[HSE06] Y replacing Al near the interface of an amorphous Al₂O₃ layer on amorphous In₃GaZn₂O₈, site in the amorphous In₃GaZn₂O₈ film, 0.5 Å off interface 1, CN = 5 (O) (remark: one site in one model; shallow levels aren't counted): stable charge state across the a-In₃GaZn₂O₈ band gap = 0.00 e
[HISS] V_O near the a-HfO₂/a-In₃GaZn₂O₈ interface, a-In₃GaZn₂O₈ side, 6.4 Å from interface 1, local coordination 1 Ga + 2 In + 1 Zn (remark: one site in one model; shallow levels aren't counted; a lower structure may be missing): stable charge state across the a-In₃GaZn₂O₈ band gap = 2 e